Simulation summary

C17H13ClO6 [P-1] by r2SCAN+rVV10 → electron effective mass 5.90 m_e
PuPS4 [P-1] by r2SCAN+rVV10 → electron effective mass 8.10 m_e
NaLiCdTe2 [P3m1] by r2SCAN+rVV10 → electron effective mass 0.15 m_e
K2Zn3SnP4 [Cm] by DFT-r2SCAN → electron effective mass 0.18 m_e
Ba3InBi3 [Cmce] by r2SCAN+rVV10 → electron effective mass 0.45 m_e
NH4LuP2O7 [P2_1/c] by DFT-r2SCAN → electron effective mass 0.55 m_e
NaTl2PaTe4 [P2/m] by r2SCAN+rVV10 → electron effective mass 6.50 m_e
Mo3(PO4)4 [P21/c] by r2SCAN+U → electron effective mass 36.00 m_e